DFT results

At the TASK level, an H interstitial near the interface of fully strained Al$_{0.25}$Ga$_{0.75}$N on GaN(0001) (5.0 Å into the Al0.25Ga0.75N from interface 1, the Ga face, (0001), of GaN against Al0.25Ga0.75N, bonded to 1 Ga + 1 N at charge +1, bonded to 1 Al + 2 Ga at charge -1) (remark: one site in one model; the same calculation in HSE06 missed its lab check) shows a transition level above valence band of GaN (+1/-1) of 2.39 eV.
According to hybrid DFT (HSE06), O vacancy close to the GaN(0001)/Al$_2$O$_3$ interface (a-Al$_2$O$_3$/GaN(0001) Ga-face, interface 1, 3.1 Å into the a-Al$_2$O$_3$, site bonded to 3 Al) (remark: one site in one model; not converged with the cell's size; a lower structure may be missing; this method missed its lab check) has a transition level above valence band of GaN (+2/0) of 2.67 eV, a transition level below conduction band of GaN (+2/0) of 0.54 eV, a transition level above valence band of amorphous Al2O3 (+2/0) of 3.42 eV and a transition level below conduction band of amorphous Al2O3 (+2/0) of 2.01 eV.
At the hybrid DFT (HSE06) level, N vacancy close to the GaN(1$\bar{1}$00)/SiO$_2$ interface (6.2 Å from the interface 2 plane, in GaN, coordinated to 4 Ga) (remark: one site in one model; a metastable level; this method missed its lab check) shows a transition level above valence band of GaN (+3/+2) of 0.40 eV, a transition level below conduction band of GaN (+3/+2) of 2.81 eV, a transition level above valence band of amorphous SiO2 (+3/+2) of 1.67 eV, a transition level below conduction band of amorphous SiO2 (+3/+2) of 5.80 eV, a transition level above valence band of GaN (+2/+1) of 0.35 eV and a transition level below conduction band of GaN (+2/+1) of 2.86 eV.
At the TASK level, an N vacancy near the interface of Si3N4 on the polar faces of GaN (1.2 Å into the amorphous Si3N4 from interface 1, the Ga face, (0001), of GaN against Si3N4, at a site bonded to 1 Ga + 2 Si) (remark: one site in one model; one charge is only metastable; the glass itself may hold the carrier; the same calculation in HSE06 missed its lab check) shows a transition level above valence band of GaN (+3/+1) of 0.30 eV and a transition level above valence band of GaN (+2/+1) of -0.02 eV.